Computed values

Compound, Symmetry, Functional, Remark, Energy relative to the composition-weighted average of ScInN₂ and ScAlN₂ in their Pmmn forms [meV per atom]
Al1 In1 N4 Sc2, Pmm2, HSE06 hybrid DFT, doubtful: it includes the strain energy of another functional's geometry, 68.03